An O atom (bonded to 2 Ga and 1 Zn; 3.19 Å from the defect) at interstitial H (charge +1; as a hydroxyl; nearest metals Ga at 2.4 Å, Ga at 2.6 Å, Zn at 2.6 Å, Zn at 2.6 Å and Zn at 2.6 Å) in amorphous ternary oxide containing gallium and zinc in a mole ratio of 1 to 1 was studied in r²SCAN (remark: such values missed their lab check; a learned potential made the glass; includes a lasting rearrangement of the glass), where its C_Q(¹⁷O) equals 5.53 MHz and its EFG asymmetry parameter η equals 0.61.

Within GGA-PBEsol, Au_6 cluster on the clean m-HfO2(-111) surface (unreacted with the surface) (remark: the same calculation in r2SCAN+rVV10 missed its lab check; rests on an intact structure that is metastable against reacting with the surface; the flat form isn't level) is found to have an energy of the heaped or upright form less the flat-lying form of -0.23 eV.

Slip by 1/2[1-11] on (110) in V (Im-3m) (under 3% compressive strain along the plane's normal, counting the work against that constant stress) was studied in LDA on r²SCAN geometries (remark: not checked against measurements), where its γ_usf with in-plane atomic positions held fixed and relaxation along the plane normal equals 850 mJ/m².

Within r²SCAN, S at the O position (S(O)) in sapphire (alumina) (net spin 1 μB at charge +1 and 0 μB at charge 0) (remark: one charge is never the lowest (negative U); such barriers missed their lab check, and real ones can be far lower) is found to have a non-radiative hole-capture barrier by Marcus theory, starting from charge state 0 of 0.00 eV.

La2Ni2Zn (#71) (r2SCAN structure, axes a < b < c) was studied in r²SCAN+SOC + Boltzmann transport with a constant mean free path (remark: the same calculation in r2SCAN missed its lab check), where its 295 K Hall concentration (unsigned, from the mean Hall coefficient) equals 12.8 ×10²² cm⁻³ and its 295 K Hall mobility per nm of MFP equals 0.300 cm²/(V s).

An O atom (bonded to 3 In and 1 Ga; 3.27 Å from the defect) at interstitial H (charge -1; as H on metal; nearest metals Ga at 1.6 Å, In at 2.5 Å, In at 2.7 Å, Ga at 3.2 Å and Ga at 3.3 Å) in amorphous In-Ga-Zn oxide (In:Ga:Zn = 3:2:1) was studied in LAK on r²SCAN geometries (remark: such values missed their lab check; a learned potential made the glass; usually not the lowest form at this charge; includes a lasting rearrangement of the glass; the sign means little, as η is near 1), where its C_Q(¹⁷O) equals -1.91 MHz.

Si vacancy in CoSi (P213) was studied in PBEsol + dilute-defect thermodynamics (remark: not checked against measurements; it's magnetic in only some functionals), where its effective defect formation energy in the stoichiometric compound at low temperature equals 1.82 eV.

Within ωB97M-V//r²SCAN+rVV10, the reaction Ru(EtCp)* + H2 → RuH* + EtCpH on methylated amorphous SiO2 (a model of SiOCH), with 2.8 Si-CH3 and 1.4 OH per nm², carrying the product of O-H* + Ru(EtCp)2 → O-Ru(EtCp)* + EtCpH (1.45 nm² cell) (remark: not checked against measurements; one patch of a glass that a learned potential made; the precursor's own reaction is doubtful; the slab may have a lower form) is found to have a reaction energy from the separated reactants to the adsorbed products of 1.48 eV, an overall energy change of reaction from isolated reactants to isolated products of 3.08 eV, a reaction energy from the separated reactants to the separated products, with the surface annealed of 2.91 eV and an energy cost of desorbing the volatile by-product of 1.60 eV.

MoO2I_ads on molybdenum (110) was studied in r²SCAN+rVV10//rev-vdW-DF2 (remark: the same calculation in rev-vdW-DF2 missed its lab check; a bond is so stretched that an adsorbate may be little more than its pieces; some starts fell apart, so it may be short-lived), where its chemisorption or physisorption energy (negative if bound) equals -6.76 eV and its E_f (vs. Mo(s), HI(g), H2O(g), H2(g)) equals -4.86 eV.

Within HSE06-D3(BJ)//r²SCAN+rVV10, the reaction Ga(CH3)2* + F* + CH4(g) → Ga(CH3)3* + HF(g) at a top Ga atom (originally bonded to 6 F) on GaF3(01-12) at its sixfold site (2.01 nm² cell) (remark: not checked against measurements; a state may be metastable) is found to have a ΔE_uptake of the ligand of 1.59 eV.

the reaction Ni(tmeda)* → Ni* + tmeda* on Ni/Si-terminated NiSi(111) (tmeda: tetramethylethylenediamine) was studied in harmonic transition-state theory on r²SCAN+rVV10//rev-vdW-DF2 (remark: the same calculation in rev-vdW-DF2 missed its lab check on barriers), where its log10 of the forward rate constant in s⁻¹ at 200 °C equals 3.4, its log10 of the forward rate constant in s⁻¹ at 300 °C equals 5.3, its log10 of the forward rate constant in s⁻¹ at 400 °C equals 6.6 and its log10(k_rev/s⁻¹) at 300 °C, per site at unit coverages equals 9.7.

Within r²SCAN+rVV10//rev-vdW-DF2, the reaction H2* + Cl* → HCl* + H* on Al-terminated θ-CuAl2(001) (remark: not checked against measurements) is found to have a ΔE of reaction with adsorbates at infinite separation of 1.39 eV.

Within rev-vdW-DF2, the (CH3)3CN/MoSi2(110) adlayer (tetragonal, Mo/Si-terminated substrate) (1.61 nm² cell) is found to have a φ (coverage 0.6 nm⁻²) of 4.03 eV, a q_Bader per adsorbate (average, 0.6 nm⁻²) of -1.39 e, a φ (coverage 1.2 nm⁻²) of 3.70 eV, a q_Bader per adsorbate (average, 1.2 nm⁻²) of -1.39 e, a φ (coverage 1.9 nm⁻²) of 3.44 eV and a q_Bader per adsorbate (average, 1.9 nm⁻²) of -1.40 e.

A Ga atom (bonded to 4 O; 3.78 Å from the defect) at interstitial H (charge -1; as H on metal; nearest metals In at 1.8 Å, Ga at 2.1 Å, Ga at 2.6 Å, Ga at 2.8 Å and Ga at 2.8 Å) in a-InGaZnO4 (cooling rate 3 K/ps) was studied in r²SCAN (remark: such values missed their lab check; a learned potential made the glass; usually not the lowest form at this charge; includes a lasting rearrangement of the glass), where its nuclear quadrupole coupling constant C_Q of ⁷¹Ga equals 16.3 MHz and its EFG asymmetry parameter η equals 0.42.

Within DFT-LDA, Co on the Al site at the Σ3 (111)[1-10] symmetric tilt grain boundary of CsCl-type RuAl (3.24 solute atoms per nm²) (remark: the functionals differ on the solute's moment) is found to have a magnetic moment of the Co solute of 1.21 μ_B.

Within rev-vdW-DF2, one C-for-Al substitution 1.1 Å deep in Al3Ti(110) with Al termination (C relaxes off the site) (remark: this method missed its lab check on pure metals) is found to have a substitutional defect formation energy (μ_C from gaseous CH4 minus 2 H2, μ_Al from bulk solid Al) of 3.23 eV and a segregation energy E_seg with respect to the same type of site at a depth of 4.0 Å (negative if this site is favoured) of 0.10 eV.

the first intermediate in the aqueous cleavage of the Si-N bond of Si(NH2)2F-NH2 (a cluster model of silicon nitride) by water (3 further explicit waters, in pure water, associative path; at this point: adduct) was studied in ωB97M-V/SMD//B3LYP-D4, where its WBI(Si–N_leaving) equals 0.73, its intrinsic atomic orbital (IAO) charge on the Si center equals 1.81 e, its IAO charge on the leaving N equals -1.01 e and its Wiberg bond index of the newly formed Si–O bond equals 0.29.

the gas-phase dissociative electron attachment e⁻ + TiCl3(acac) → TiCl3⁻ + acac (acac: acetylacetonato) was studied in r²SCAN-D4//ωB97X-D3(BJ) (remark: not checked against measurements), where its thermodynamic energy threshold E_thr at 0 K equals 2.24 eV.

A surface Ti atom (bonded to 5 N, and to N of the adsorbate; level with the adsorbate-free surface's top heavy atom; one of 3 alike) beside intact adsorbed Ta(NMe2)5 on clean TiN(100) surface (coverage 0.86 per nm²) was studied in RPBE ΔSCF on r²SCAN+rVV10 geometries (remark: its lab check passed, but had no case like this; its calibration, in a metal, may not carry over), where its Ti 2p3/2 core-electron binding energy (CEBE) from E_F on a scale anchored to one measured line equals 454.90 eV.

Within rev-vdW-DF2//r²SCAN+rVV10, the reaction MoCl5 → MoCl4* + Cl* at a full inhibitor layer of aniline (bound by aniline + OH* → C6H6N* + H2O; 3.9 per nm²), less one molecule per cell, on amorphous Ta2O5 with 4.7 OH per nm² (1.27 nm² cell) (remark: not checked against measurements; an unconfirmed saddle; one patch of a glass that a learned potential made; the adsorbed precursor is ionized, so this holds only at about one per cell; the slab has a lower form) is found to have a ΔE‡ (from the adsorbed state) of 0.74 eV.

The vacancy-C pair (Vac(N)–C(N)) in beta-silicon nitride (charge +1, spin 1/2, on the N site with 3 Si at a mean 1.74 Å and the N site with 3 Si at a mean 1.74 Å, about C1 symmetry, nucleus: Si with 2 N at 1.74 Å and 1 C at 1.85 Å, 1.85 Å from the atom with the most spin) was studied in DD-PBE0 on HSE06 geometries (remark: this charge is never the stable one; the isotropic part lacks core polarization), where its isotropic hyperfine constant a(²⁹Si) equals 34.2 MHz and its ²⁹Si anisotropic hyperfine parameter b (with A∥ = a + 2b) equals 1.16 MHz.

Within PBE0-D3(BJ)//ωB97X-D3(BJ), gas-phase negative ion formation via e⁻ + SiH3Br → SiH3 + Br⁻ (remark: not checked against measurements) is found to have a thermodynamic energy threshold E_thr at 0 K of 0.59 eV.

the surface reaction CH2CHCH2* → CH2CHCH* + H* on the Si-terminated MnP-type RhSi(011) surface (axes b < a < c) was studied in rev-vdW-DF2 (remark: not checked against measurements), where its ΔE of reaction with adsorbates at infinite separation equals 0.12 eV.

Ba5Al5Sn (P-6m2) (r2SCAN structure) was studied in HSE06 + Boltzmann transport with a constant mean free path (remark: the same calculation in r2SCAN missed its lab check), where its 295 K Hall concentration (unsigned, from the mean Hall coefficient) equals 1.05 ×10²² cm⁻³ and its 295 K Hall mobility per nm of MFP equals 1.19 cm²/(V s).